DFT results

HSE predicts that LuNi4B (P6/mmm, no. 191) (remark: not checked against measurements; this method has a lower state, which isn't used) has an areal ballistic conductance for transport normal to the (0001) plane of 0.624 ×10¹⁵ S/m², an areal ballistic conductance for transport normal to the (10-10) plane of 0.322 ×10¹⁵ S/m², an areal ballistic conductance for transport normal to the (11-20) plane of 0.328 ×10¹⁵ S/m², an areal ballistic conductance for transport normal to the (10-11) plane of 0.466 ×10¹⁵ S/m² and an orientation-averaged ballistic conductance per unit area of 0.462 ×10¹⁵ S/m².
RPBE//r2SCAN+rVV10 predicts that the etch step (*O)3SiF + HF(g) + H2O(g) → (*O)2SiF2 + *OH + H2O(g) (HF breaking the Si-O back bond, with H2O as the proton's relay) on α-quartz SiO2(10-10) with 7.6 vicinal silanols per nm² (1.31 nm² cell) (remark: not checked against measurements; a better way to the gas may need less; the reference surface relaxed to a lower form) has an E_des of the gaseous product of 0.06 eV.
ωB97M-V//ωB97X-D3(BJ) gives the EI fragmentation GaO(OH) + e⁻ → [OH]⁺ + GaO + 2e⁻ (gas phase) (remark: not checked against measurements) an E_th (thermochemical, 0 K) of 16.64 eV.
r2SCAN on r2SCAN+rVV10 geometries gives one CO2 molecule in amorphous SiC:H with a hydrogen content of 42 at.% (simulation cell Si40C44H60) (closest guest–host pair O···H at 1.92 Å, in one cell's bottleneck centred 1.55 Å from the nearest atom of the glass without the guest) (remark: not checked against measurements; the glass is a bond-switching model; for the intact gas, which may also react with the glass) an activation energy for permeation, from the gas phase to the top of the easiest path through the glass of 2.50 eV and a percolation barrier for diffusion through the glass, measured from the deepest site of 1.67 eV.
r²SCAN gives a Sr substitutional on Hf in HfZrO4 (Pc, no. 7) (ferroelectric orthorhombic phase with alternating (001) planes of Hf and Zr, q = -2) an average Bader charge of 2 O atoms 2.3 Å from the defect center of -1.32 e, an average Bader charge of 2 O atoms 2.4 Å from the defect center of -1.31 e, an average Bader charge of 3 O atoms 2.5 Å from the defect center of -1.34 e, a Q_O (Bader, single atom at r = 3.1 Å from the defect centre) of -1.34 e, an average Bader charge of 4 Zr atoms 3.5 Å from the defect center of 2.66 e and a Q_O (Bader, single atom at r = 3.5 Å from the defect centre) of -1.33 e.
r²SCAN gives an O vacancy near the interface of La-doped HfO2/SiO2 on Si(001) (0.3 Å into the amorphous SiO2 from interface 3, the second interface of SiO2 with HfO2, total charge +1, reaction: H in the O vacancy → the vacancy + H on a nearby anion) (remark: one path at one site in one model; only H's modes are counted; not checked against measurements) a forward-barrier shift from zero-point motion with hydrogen of -0.073 eV, a ZPE correction to the forward barrier (D) of -0.052 eV, a zero-point shift of the backward barrier, protium of -0.149 eV, a ZPE correction to the reverse activation energy (D) of -0.106 eV, a reaction-energy shift from zero-point motion for ¹H of 0.076 eV and a zero-point energy correction to the reaction energy, with deuterium of 0.054 eV.
RPBE on rescaled r2SCAN geometries predicts that one additional Cl atom incorporated in an amorphous Ru50Ta50 matrix (in one cell, at the highest saddle of the easiest endless path, with nearby atoms Ru 2.24, Ta 2.32, Ta 2.36, Ta 2.37, Ru 2.68, Ta 2.92 Å away, without zero-point energy) (remark: not checked against measurements; a site's energy may be too low, if the glass itself settled; an unconverged hop may be higher; for H in metallic glasses such barriers are mostly above the measured ones; a learned potential made the glass) has an energy barrier to diffusion E_diff of 2.00 eV.
LAK on r2SCAN geometries gives an In atom (bonded to 5 O; 3.11 Å from the defect) at interstitial H (charge -1; as a hydroxyl; nearest metals Zn at 2.6 Å, In at 2.8 Å, In at 2.9 Å, In at 3.1 Å and In at 3.1 Å) in amorphous InGaZnO_x (In/Ga/Zn molar ratio 5/1/3) (remark: such values missed their lab check, which had only other elements; a learned potential made the glass; metals trap two of the electrons, and in HSE06 such forms are almost never as stable as charge +1; includes a lasting rearrangement of the glass) a C_Q(¹¹⁵In) of 376 MHz.
r2SCAN+rVV10 gives the etch step *Hf + *OH + HF(g) → *Hf-F + H2O(g) (HF turning OH into H2O) on monoclinic HfO2(-111) hydroxylated with 2.3 terminal OH, 2.3 bridging OH and 2.3 H2O per nm² (1.31 nm² supercell) a net Bader charge on the reacting O atom at the saddle point of -1.28 e, a net Bader charge on the reacting F atom at the saddle point of -0.79 e and a net Bader charge on the reacting H atom at the saddle point of 0.71 e.
ωB97M-V/SMD//B3LYP-D4 predicts that the initial intermediate in aqueous-phase Ga–As bond breaking by HF in the Ga(OH)2(H2O)–AsH2 cluster model of GaAs (3 further explicit waters, etchant at 1 mol/L, a path on which the metal first binds the new group; at this point: with the bond whole and a new group other than water on the metal) has a Wiberg bond index of the Ga–As bond to the leaving group of 0.98, an intrinsic atomic orbital partial charge on the central gallium atom of 1.11 e, a net atomic charge of the leaving As from IAO population analysis of -0.12 e and a WBI(Ga–F, new bond) of 0.55.
PBEsol on HSE06 geometries gives a Zn substitutional in Si (charge 0, spin 1, about C3v symmetry, nucleus: Si with 4 Si at 2.36 to 2.37 Å, 5.94 Å from the atom with the most spin, mean of 6 alike) (remark: the ground state is unsure; sensitive to the k-mesh) a Voronoi spin population of the atom of 0.029 electrons.
RPBE ΔSCF on r2SCAN+rVV10 geometries predicts that a C atom (in CH3; bonded to 3 H, and to 3 Mo of the surface) of reacted AlHMe2 (split into CH3Al (on Mo), H (on Mo) and CH3 (on Mo)) on bare Mo(110) surface (surface coverage 0.89 nm⁻²) (remark: not checked against measurements; other products may be lower) has a core-level C 1s binding-energy shift (relative to C bonded to 3 H and Al in gaseous AlHMe2, after adding the adsorbate-free surface's work function) of -0.96 eV.
optB88-vdW//r2SCAN+rVV10 predicts that Mo(CO)6 adsorbed on a full inhibitor layer of benzotriazole (bound by benzotriazole + NH2* → C6H4N3* + NH3; 3.4 per nm²) on a-Si3N4 with 4.3 NH2/nm² and 4.3 NH/nm² (surface cell area 1.16 nm²) (remark: not checked against measurements; one patch of a glass that a learned potential made; the slab has a lower form) has an E_ads of the molecule (negative = bound) of -0.81 eV.
r2SCAN+rVV10 gives AlCl3 adsorbed on chlorinated α-Al2O3(0001), with 5.1 terminal Cl and 5.1 bridging OH per nm² (molecular adsorption, coverage 0.73 nm⁻²) a q_ads (Bader, net) of 0.03 e and a vacuum energy level shift on adsorption of -0.04 eV.
ωB97X-D3(BJ) gives gaseous HfCpCl2 (name: dichloro(cyclopentadienyl)hafnium) a minimum center–ligand bond length r(Hf–C) of 2.435 Å, a longest Hf–C distance from the central atom to a ligand of 2.491 Å, a center–ligand internuclear distance R(Hf–Cl) of 2.359 Å, a Cl–Hf–Cl angle of 116 deg, a minimum chlorine–hafnium–cyclopentadienyl angle of 120 deg and a ∠(Cl–Hf–Cp)_max of 124 deg.
r2SCAN+rVV10//rev-vdW-DF2 predicts that the reaction star-C4* → CCC* + C* on Al-terminated θ-CuAl2(001) (star-C4: three bare carbon atoms around a fourth) (remark: the same calculation in rev-vdW-DF2 missed its lab check; the surface itself rearranges) has an activation barrier relative to the adsorbed reactant of 0.69 eV.
CCSD(T)//ωB97X-D3(BJ) gives gaseous PH2 (name: phosphorus dihydride) (remark: not checked against measurements) an IP_vert of 9.79 eV, an adiabatic ionization energy of 9.79 eV, an EA_vert of 1.20 eV, an EA_ad of 1.21 eV and a negative-ion vertical detachment energy of 1.20 eV.
ωB97X-D3(BJ) gives the product complex of the gas-phase ligand exchange Sn(N(CH3)2)4 + AlH3 → SnH(N(CH3)2)3 + AlH2(N(CH3)2) (singlet state) a S_rel (298 K, 1 bar, separated reactants as zero) of -175.7 J/(mol K), a length of the additional N-Al bond between the two reactants of 1.95 Å, a N-Al MBO (additional reactant–reactant bond) of 0.63 and a total Hirshfeld charge of the reactant 1 fragment of 0.11 e.
ωB97M(2) with measured sublimation enthalpies and rev-vdW-DF2's formation energy of the solid predicts that the reaction TiCl4(g) + 7/6 Al(CH3)3(g) → TiAl(s) + 1/6 AlCl3(g) + 7/2 CH3Cl(g) (remark: the same calculation in ωB97M-V missed its lab check) has a ΔH_rxn(298 K) of 3.90 eV.
r²SCAN predicts that a Ga atom (bonded to 4 O; 3.60 Å from the defect) at interstitial H (charge +1; as a hydroxyl; nearest metals Ga at 2.6 Å, In at 2.8 Å, Ga at 2.9 Å, Zn at 3.0 Å and Zn at 3.4 Å) in a-InGaZnO4 (low density, 4.75 g/cc) (remark: such values missed their lab check; a learned potential made the glass; the sign means little, as η is near 1) has a ⁷¹Ga QCC (C_Q) of 14.3 MHz and a quadrupole asymmetry parameter η of 0.97.
scalar-relativistic PBE0 gives the B + Pd system (two neutral atoms in free space) (lowest-energy state found, with respect to the isolated atoms) (remark: not checked against measurements) a pair interaction energy at an interatomic distance of 0.9 Å of 51.27 eV, a pair interaction energy at an interatomic distance of 1 Å of 27.99 eV, a pair interaction energy at an interatomic distance of 1.1 Å of 14.54 eV, a pair interaction energy at an interatomic distance of 1.2 Å of 6.620 eV, a pair interaction energy at an interatomic distance of 1.3 Å of 1.901 eV and a pair interaction energy at an interatomic distance of 1.4 Å of -0.896 eV.
harmonic transition-state theory on RPBE//rev-vdW-DF2 predicts that the reaction Ru(EtCp)(dmpd)* → Ru(cyclo[C(CHCH3)CHCHCHCH])(dmpd)* + H* on Ru(0001) precovered with 1.3 (EtCp) per nm² (1.59 nm² cell, dmpd: 2,4-dimethylpentadienyl) (remark: may be too fast, as any rise to the separated fragments isn't counted; the reactant is unbound in this method, so this means little) has a log₁₀ of the forward rate constant k_f (s⁻¹) at 200 °C of 6.2, a log₁₀ of the forward rate constant k_f (s⁻¹) at 300 °C of 7.5 and a log₁₀ of the forward rate constant k_f (s⁻¹) at 400 °C of 8.3.
scalar-relativistic r2SCAN predicts that an isolated pair of neutral P and Ar atoms (lowest electronic state found, spin-unrestricted) has a difference between the numbers of majority- and minority-spin electrons at 1 Å of 1, a difference between the numbers of majority- and minority-spin electrons at 1.1 Å of 1, a difference between the numbers of majority- and minority-spin electrons at 1.2 Å of 1, a difference between the numbers of majority- and minority-spin electrons at 1.3 Å of 1, a difference between the numbers of majority- and minority-spin electrons at 1.4 Å of 1 and a difference between the numbers of majority- and minority-spin electrons at 1.5 Å of 1.
ωB97M(2)//PBE0-D3(BJ) predicts that the gas-phase reaction Hf(vinyl)Cl3 → HfCl3 + vinyl (remark: not checked against measurements) has an enthalpy of bond dissociation at 298 K of 359.5 kJ/mol.
rev-vdW-DF2//r2SCAN+rVV10 gives H2 adsorbed on pristine Co(0001) (surface cell area 0.84 nm²) (remark: this method missed its lab check on desorption) an E_ads of the molecule (negative = bound) of -0.27 eV.
scalar-relativistic PBE0 predicts that the Ge + Bi system (two neutral atoms in free space) (lowest-energy state found, with respect to the isolated atoms) (remark: not checked against measurements) has a pair interaction energy at an interatomic distance of 0.8 Å of 593.7 eV, a pair interaction energy at an interatomic distance of 0.9 Å of 363.9 eV and a pair interaction energy at an interatomic distance of 1 Å of 225.2 eV.
HSE predicts that Na on Ga's site in wurtzite GaN (P63mc) (charge 0, spin 1, about Cs symmetry, nucleus: Ga with 4 N at 1.93 to 1.94 Å, 1.94 Å from the atom with the most spin, mean of 2 alike, the higher in isotropic coupling's size of 2 such) (remark: the isotropic part lacks core polarization) has an isotropic hf interaction constant a of ⁶⁹Ga of -52.0 MHz and a Ga-69 dipolar hyperfine constant A_dip (A∥ = A_iso + 2A_dip) of 0.49 MHz.
GGA-PBEsol predicts that polar orthorhombic (Pca21) Hf0.5Zr0.5O2 with Y on 6.25% of the cation sites, compensating vacancies on 1.56% of the O sites and uncompensated vacancies on 1.56% of the O sites (stress-free, one quasi-random Hf15Zr15Y2O62 cell, uniform polarization reversal through the tetragonal structure) (remark: not checked against measurements) has an energy of the switched state relative to the initial state, with the dopant sites unchanged of 13.1 meV per formula unit and a spontaneous polarization P_s (half the switched charge along c) of 48.4 μC cm⁻².
ωB97M-V/SMD//B3LYP-D4 gives the aqueous reaction of the F⁻ ion with B(OH)F-OSi(OH)3 (a cluster representing borosilicate glass) that breaks the B-O bond (3 added explicit waters, c(etchant) = 1 mol/L, along the associative path) (remark: this method missed its lab check) a Gibbs free energy of the reactant complex relative to the separated reactants at 25 °C of -5.9 kJ/mol, an activation free energy from the separated reactants to the first transition state (B–F bond formation) at 25 °C of 10.8 kJ/mol, a ΔG(separated reactants → intermediate adduct) at 25 °C of -34.7 kJ/mol and a ΔG(separated reactants → product complex) at 25 °C of -24.8 kJ/mol.
r2SCAN ΔSCF on r2SCAN+rVV10 geometries predicts that a surface Ge atom (bonded to 3 Ge, and to Ru of the adsorbate; 1.2 Å below the adsorbate-free surface's top heavy atom) beside reacted RuO4 (split into O3Ru (on Ge and Si) and O (on Si)) on Si0.5Ge0.5(100)-(2×1), with one H on each dimer atom (coverage 0.82 per nm²) (remark: its lab check passed, but had no case like this; one random arrangement of the alloy; a 3p hole stands in for the 3d one; other products may be lower) has a Ge 3d5/2 binding energy (referenced to the vacuum level of the adsorbate-free surface, calibrated to one measured line) of 33.93 eV, a Ge 3d5/2 relative binding energy (substrate line set to zero) of 0.29 eV, a Ge 3d5/2 initial-state shift vs. the substrate line of 0.37 eV and a Ge 3d5/2 core-level shift from the substrate line (final-state part only) of -0.08 eV.
binary-encounter-Bethe (BEB) theory on Hartree-Fock orbitals with an ωB97M-V threshold predicts that gaseous Nb(NMe2)3 (name: tris(dimethylamido)niobium) (remark: not checked against measurements; Hartree-Fock's electronic state may differ from DFT's) has a 50 eV total electron ionisation (EI) cross-section of 27.1 Å², a 70 eV total electron ionisation (EI) cross-section of 28.8 Å², a 100 eV total electron ionisation (EI) cross-section of 28.0 Å², a 200 eV total electron ionisation (EI) cross-section of 22.3 Å², a 500 eV total electron ionisation (EI) cross-section of 13.1 Å² and a 1000 eV total electron ionisation (EI) cross-section of 7.94 Å².
LAK on r2SCAN geometries gives an O atom (bonded to 3 Ga; 2.50 Å from the defect) at interstitial H (charge -1; as a hydroxyl; nearest metals Ga at 2.3 Å, Ga at 2.5 Å, Ga at 2.6 Å, Zn at 3.1 Å and Zn at 3.1 Å) in amorphous Ga-Zn mixed oxide with a molar Ga-to-Zn ratio of 1:2 (remark: such values missed their lab check; a learned potential made the glass; metals trap two of the electrons, and in HSE06 such forms are almost never as stable as charge +1) a C_Q (e²qQ/h) of ¹⁷O of 5.25 MHz.